Simulation summary

crystal	space group	case	functional	remark	result
CuAl$_{3}$In$_{2}$Se$_{8}$	P$\bar{4}$, tetragonal	-	HSE12	doubtful: the result may have an error that comes from the set-up or the analysis	onset of the high-absorption region (α ≥ 10/μm) 3.385 eV
Sn2Ge5Se7	R-3m	+3% biaxial strain in the (0001) plane	r2SCAN meta-GGA	-	cell length a 4.166 Å; c-axis lattice parameter 68.07 Å; mass density 5.617 g/cm^3; mean distance to the closest neighbouring atom 2.890 Å; distance from germanium to the closest atom in its first coordination shell 2.858 Å; longest Ge–neighbour distance in the first coordination sphere 2.871 Å
Hf2Ir3CuSi4	P-4m2	-	r2SCAN meta-GGA	-	bulk modulus K 204 GPa
CdMgS$_{2}$	I$\bar{4}$2d, tetragonal	-	r2SCAN meta-GGA	-	heat of formation -1.23 eV per atom